First-principles data

| compound | space group | functional | lowest zone-center optical phonon frequency (negative if imaginary) [cm⁻¹] |
|---|---|---|---|
| NbCr2Si | Ama2 | DFT-PBEsol | 182.4 |